{"compound": "Sc6Cu2O", "space_group": "P21/c", "method": "r2SCAN", "electrons per atom (filled shells, Sc 3d)": 1.9, "band centre from the Fermi level (filled shells, Sc 3d) [eV]": -1.49, "electrons per atom (filled shells, Cu 3d)": 9.6, "band centre from the Fermi level (filled shells, Cu 3d) [eV]": -3.58, "electrons per atom (filled shells, O 2p)": 5.0, "band centre from the Fermi level (filled shells, O 2p) [eV]": -6.84}
{"compound": "barium platinum selenide Ba2PtSe", "space_group": "R-3m", "method": "HSE06", "calculated least direct gap [eV]": 2.12, "calculated band gap with spin-orbit coupling [eV]": 1.90, "calculated least direct gap with spin-orbit coupling [eV]": 1.97}